DFT results

We ran r2SCAN on orthorhombic Cu4ZnAl3 [Pmma] and found that its R at λ = 450 nm is 73 %, its R at λ = 550 nm is 70 %, its R at λ = 633 nm is 68 % and its R at λ = 650 nm is 67 %.